Compound; System; Method; Remark; Result
isolated neutral Se–W diatomic system; lowest electronic state found, relative to the separate atoms; scalar-relativistic Hartree-Fock; not checked against measurements; "energy relative to the separated atoms at R = 0.35 Å 8624.0 eV; energy relative to the separated atoms at R = 0.4 Å 5875.5 eV; energy relative to the separated atoms at R = 0.45 Å 4140.9 eV; energy relative to the separated atoms at R = 0.5 Å 2978.0 eV; energy relative to the separated atoms at R = 0.6 Å 1559.0 eV; energy relative to the separated atoms at R = 0.7 Å 863.9 eV"
isolated neutral N–Sn diatomic system; lowest electronic state found, relative to the separate atoms; scalar-relativistic CCSD(T); not checked against measurements; energy relative to the separated atoms at R = 1.6 Å -0.880 eV
isolated neutral K–Zn diatomic system; lowest electronic state found, relative to the separate atoms; scalar-relativistic CCSD(T); not checked against measurements; "energy relative to the separated atoms at R = 1.1 Å 58.40 eV; energy relative to the separated atoms at R = 1.2 Å 39.75 eV; energy relative to the separated atoms at R = 1.3 Å 27.43 eV; energy relative to the separated atoms at R = 1.4 Å 19.32 eV; energy relative to the separated atoms at R = 1.5 Å 13.96 eV; energy relative to the separated atoms at R = 1.6 Å 10.34 eV"
isolated neutral Te–Cs diatomic system; lowest electronic state found, relative to the separate atoms; scalar-relativistic r²SCAN; not checked against measurements; "energy relative to the separated atoms at R = 2.4 Å 0.497 eV; energy relative to the separated atoms at R = 2.6 Å -1.064 eV; energy relative to the separated atoms at R = 2.8 Å -1.853 eV"
isolated neutral Kr–Pb diatomic system; lowest electronic state found, relative to the separate atoms; scalar-relativistic MP2; "not checked against measurements; lacks spin-orbit coupling, which matters here"; "energy relative to the separated atoms at R = 3 Å 0.004 eV; energy relative to the separated atoms at R = 3.25 Å -0.071 eV"
an isolated pair of neutral Ne and Ti atoms; lowest electronic state found, relative to the separate atoms; scalar-relativistic CCSD(T); not checked against measurements; "energy relative to the separated atoms at R = 0.4 Å 985.0 eV; energy relative to the separated atoms at R = 0.45 Å 714.4 eV; energy relative to the separated atoms at R = 0.5 Å 516.5 eV; energy relative to the separated atoms at R = 0.6 Å 282.1 eV; energy relative to the separated atoms at R = 0.7 Å 165.7 eV; energy relative to the separated atoms at R = 0.8 Å 104.5 eV"
isolated neutral He–Zn diatomic system; lowest electronic state found, relative to the separate atoms; scalar-relativistic MP2; not checked against measurements; "energy relative to the separated atoms at R = 0.05 Å 11769.2 eV; energy relative to the separated atoms at R = 0.07 Å 7389.8 eV; energy relative to the separated atoms at R = 0.1 Å 4340.8 eV; energy relative to the separated atoms at R = 0.125 Å 3039.9 eV; energy relative to the separated atoms at R = 0.15 Å 2227.6 eV; energy relative to the separated atoms at R = 0.2 Å 1288.1 eV"
isolated neutral H–Cs diatomic system; lowest electronic state found, relative to the separate atoms; scalar-relativistic Hartree-Fock; not checked against measurements; "energy relative to the separated atoms at R = 1.2 Å 9.212 eV; energy relative to the separated atoms at R = 1.3 Å 6.894 eV; energy relative to the separated atoms at R = 1.4 Å 4.928 eV; energy relative to the separated atoms at R = 1.5 Å 3.453 eV; energy relative to the separated atoms at R = 1.6 Å 2.324 eV; energy relative to the separated atoms at R = 1.8 Å 0.776 eV"
isolated neutral F–Ta diatomic system; lowest electronic state found, relative to the separate atoms; scalar-relativistic r²SCAN; "not checked against measurements; lacks spin-orbit coupling, which matters here"; "energy relative to the separated atoms at R = 1.4 Å -0.163 eV; energy relative to the separated atoms at R = 1.5 Å -3.469 eV"
isolated neutral N–Kr diatomic system; lowest electronic state found, relative to the separate atoms; scalar-relativistic MP2; not checked against measurements; "energy relative to the separated atoms at R = 1 Å 45.33 eV; energy relative to the separated atoms at R = 1.1 Å 27.76 eV; energy relative to the separated atoms at R = 1.2 Å 17.35 eV; energy relative to the separated atoms at R = 1.3 Å 11.20 eV; energy relative to the separated atoms at R = 1.4 Å 7.582 eV; energy relative to the separated atoms at R = 1.5 Å 5.451 eV"
isolated neutral Cd–Cs diatomic system; lowest electronic state found, relative to the separate atoms; scalar-relativistic CCSD(T); not checked against measurements; "energy relative to the separated atoms at R = 1 Å 304.4 eV; energy relative to the separated atoms at R = 1.1 Å 195.9 eV; energy relative to the separated atoms at R = 1.2 Å 128.9 eV; energy relative to the separated atoms at R = 1.3 Å 86.80 eV; energy relative to the separated atoms at R = 1.4 Å 59.73 eV; energy relative to the separated atoms at R = 1.5 Å 41.83 eV"
isolated neutral Zn–Ta diatomic system; lowest electronic state found, relative to the separate atoms; scalar-relativistic Hartree-Fock; "not checked against measurements; lacks spin-orbit coupling, which matters here"; "energy relative to the separated atoms at R = 1 Å 159.4 eV; energy relative to the separated atoms at R = 1.1 Å 101.2 eV; energy relative to the separated atoms at R = 1.2 Å 65.52 eV; energy relative to the separated atoms at R = 1.3 Å 43.34 eV; energy relative to the separated atoms at R = 1.4 Å 29.31 eV; energy relative to the separated atoms at R = 1.5 Å 20.24 eV"
isolated neutral F–Mn diatomic system; lowest electronic state found, relative to the separate atoms; scalar-relativistic MP2; not checked against measurements; "energy relative to the separated atoms at R = 0.125 Å 10963.6 eV; energy relative to the separated atoms at R = 0.15 Å 7950.1 eV; energy relative to the separated atoms at R = 0.2 Å 4526.3 eV; energy relative to the separated atoms at R = 0.25 Å 2805.1 eV; energy relative to the separated atoms at R = 0.3 Å 1867.9 eV; energy relative to the separated atoms at R = 0.35 Å 1309.8 eV"
an isolated pair of neutral O and Te atoms; lowest electronic state found, relative to the separate atoms; scalar-relativistic CCSD(T); not checked against measurements; "energy relative to the separated atoms at R = 0.5 Å 849.3 eV; energy relative to the separated atoms at R = 0.6 Å 478.5 eV; energy relative to the separated atoms at R = 0.7 Å 284.6 eV; energy relative to the separated atoms at R = 0.8 Å 177.9 eV; energy relative to the separated atoms at R = 0.9 Å 113.8 eV; energy relative to the separated atoms at R = 1 Å 69.18 eV"
isolated neutral Nb–Te diatomic system; lowest electronic state found, relative to the separate atoms; scalar-relativistic Hartree-Fock; not checked against measurements; energy relative to the separated atoms at R = 2.4 Å -1.064 eV
isolated neutral Hf–Au diatomic system; lowest electronic state found, relative to the separate atoms; scalar-relativistic Hartree-Fock; not checked against measurements; energy relative to the separated atoms at R = 1 Å 299.7 eV
isolated neutral Cl–Pd diatomic system; lowest electronic state found, relative to the separate atoms; scalar-relativistic MP2; not checked against measurements; "energy relative to the separated atoms at R = 1.3 Å 24.72 eV; energy relative to the separated atoms at R = 1.4 Å 14.64 eV; energy relative to the separated atoms at R = 1.5 Å 8.096 eV; energy relative to the separated atoms at R = 1.6 Å 3.915 eV; energy relative to the separated atoms at R = 1.8 Å -0.404 eV; energy relative to the separated atoms at R = 2 Å -2.034 eV"
isolated neutral V–Zn diatomic system; lowest electronic state found, relative to the separate atoms; scalar-relativistic r²SCAN; not checked against measurements; "energy relative to the separated atoms at R = 0.6 Å 614.1 eV; energy relative to the separated atoms at R = 0.7 Å 351.3 eV; energy relative to the separated atoms at R = 0.8 Å 214.3 eV"
isolated neutral Be–Ru diatomic system; lowest electronic state found, relative to the separate atoms; scalar-relativistic ωB97M-V; not checked against measurements; "energy relative to the separated atoms at R = 1.5 Å 0.460 eV; energy relative to the separated atoms at R = 1.6 Å -0.714 eV; energy relative to the separated atoms at R = 1.8 Å -1.709 eV"
isolated neutral S–Sb diatomic system; lowest electronic state found, relative to the separate atoms; scalar-relativistic PBE0; not checked against measurements; "energy relative to the separated atoms at R = 0.6 Å 885.7 eV; energy relative to the separated atoms at R = 0.7 Å 530.6 eV; energy relative to the separated atoms at R = 0.8 Å 322.9 eV; energy relative to the separated atoms at R = 0.9 Å 204.5 eV; energy relative to the separated atoms at R = 1 Å 134.3 eV; energy relative to the separated atoms at R = 1.1 Å 90.05 eV"
isolated neutral Cl–Ar diatomic system; lowest electronic state found, relative to the separate atoms; scalar-relativistic CCSD(T); not checked against measurements; "energy relative to the separated atoms at R = 0.15 Å 10765.7 eV; energy relative to the separated atoms at R = 0.2 Å 6183.7 eV; energy relative to the separated atoms at R = 0.3 Å 2725.0 eV; energy relative to the separated atoms at R = 0.35 Å 1897.5 eV; energy relative to the separated atoms at R = 0.4 Å 1345.9 eV; energy relative to the separated atoms at R = 0.45 Å 984.9 eV"
isolated neutral Se–In diatomic system; lowest electronic state found, relative to the separate atoms; scalar-relativistic LDA; "not checked against measurements; the basis may hold a barely bound electron too tightly"; energy relative to the separated atoms at R = 0.4 Å 4783.0 eV
isolated neutral Cl–Sr diatomic system; lowest electronic state found, relative to the separate atoms; scalar-relativistic MP2; not checked against measurements; "energy relative to the separated atoms at R = 0.2 Å 11762.3 eV; energy relative to the separated atoms at R = 0.35 Å 3255.2 eV; energy relative to the separated atoms at R = 0.4 Å 2355.9 eV; energy relative to the separated atoms at R = 0.45 Å 1706.6 eV; energy relative to the separated atoms at R = 0.5 Å 1240.9 eV; energy relative to the separated atoms at R = 0.6 Å 709.7 eV"
isolated neutral Si–Zr diatomic system; lowest electronic state found, relative to the separate atoms; scalar-relativistic MP2; not checked against measurements; "energy relative to the separated atoms at R = 2 Å -1.595 eV; energy relative to the separated atoms at R = 2.2 Å -3.059 eV"
isolated neutral Ag–Te diatomic system; lowest electronic state found, relative to the separate atoms; scalar-relativistic LDA; not checked against measurements; "energy relative to the separated atoms at R = 1.4 Å 43.75 eV; energy relative to the separated atoms at R = 1.5 Å 27.11 eV; energy relative to the separated atoms at R = 1.6 Å 16.34 eV; energy relative to the separated atoms at R = 1.8 Å 4.721 eV; energy relative to the separated atoms at R = 2 Å -0.202 eV; energy relative to the separated atoms at R = 2.2 Å -2.144 eV"
an isolated pair of neutral K and Sn atoms; lowest electronic state found, relative to the separate atoms; scalar-relativistic PBE0; not checked against measurements; "energy relative to the separated atoms at R = 1.2 Å 75.08 eV; energy relative to the separated atoms at R = 1.3 Å 52.08 eV; energy relative to the separated atoms at R = 1.4 Å 36.13 eV; energy relative to the separated atoms at R = 1.5 Å 25.13 eV; energy relative to the separated atoms at R = 1.6 Å 17.57 eV; energy relative to the separated atoms at R = 1.8 Å 8.747 eV"
isolated neutral Sc–Mn diatomic system; lowest electronic state found, relative to the separate atoms; scalar-relativistic ωB97M-V; not checked against measurements; "energy relative to the separated atoms at R = 0.2 Å 9888.5 eV; energy relative to the separated atoms at R = 0.25 Å 6144.8 eV; energy relative to the separated atoms at R = 0.3 Å 3958.2 eV; energy relative to the separated atoms at R = 0.35 Å 2647.3 eV; energy relative to the separated atoms at R = 0.4 Å 1845.2 eV; energy relative to the separated atoms at R = 0.45 Å 1337.8 eV"
isolated neutral Pd–La diatomic system; lowest electronic state found, relative to the separate atoms; scalar-relativistic r²SCAN; "not checked against measurements; r2SCAN's free La atom has a configuration that isn't the lowest in CCSD(T)"; "energy relative to the separated atoms at R = 1.8 Å 1.164 eV; energy relative to the separated atoms at R = 2 Å -2.612 eV; energy relative to the separated atoms at R = 2.2 Å -3.791 eV"
isolated neutral Ag–I diatomic system; lowest electronic state found, relative to the separate atoms; scalar-relativistic MP2; not checked against measurements; "energy relative to the separated atoms at R = 1 Å 282.5 eV; energy relative to the separated atoms at R = 1.1 Å 178.1 eV; energy relative to the separated atoms at R = 1.2 Å 112.3 eV; energy relative to the separated atoms at R = 1.3 Å 71.04 eV; energy relative to the separated atoms at R = 1.4 Å 44.90 eV; energy relative to the separated atoms at R = 1.5 Å 28.10 eV"
isolated neutral Si–Kr diatomic system; lowest electronic state found, relative to the separate atoms; scalar-relativistic LDA; not checked against measurements; "energy relative to the separated atoms at R = 0.5 Å 1037.5 eV; energy relative to the separated atoms at R = 0.6 Å 587.5 eV; energy relative to the separated atoms at R = 0.7 Å 349.9 eV; energy relative to the separated atoms at R = 0.8 Å 224.0 eV; energy relative to the separated atoms at R = 0.9 Å 150.6 eV; energy relative to the separated atoms at R = 1 Å 103.6 eV"
isolated neutral Sr–W diatomic system; lowest electronic state found, relative to the separate atoms; scalar-relativistic PBE0; "not checked against measurements; lacks spin-orbit coupling, which matters here"; "energy relative to the separated atoms at R = 1.8 Å 6.643 eV; energy relative to the separated atoms at R = 2 Å 2.995 eV; energy relative to the separated atoms at R = 2.2 Å 1.254 eV; energy relative to the separated atoms at R = 2.4 Å 0.469 eV; energy relative to the separated atoms at R = 2.6 Å -0.345 eV; energy relative to the separated atoms at R = 2.8 Å -0.783 eV"
isolated neutral P–In diatomic system; lowest electronic state found, relative to the separate atoms; scalar-relativistic PBE0; not checked against measurements; "energy relative to the separated atoms at R = 0.25 Å 7874.0 eV; energy relative to the separated atoms at R = 0.3 Å 5245.7 eV; energy relative to the separated atoms at R = 0.35 Å 3639.3 eV; energy relative to the separated atoms at R = 0.4 Å 2555.4 eV; energy relative to the separated atoms at R = 0.45 Å 1839.6 eV; energy relative to the separated atoms at R = 0.5 Å 1359.2 eV"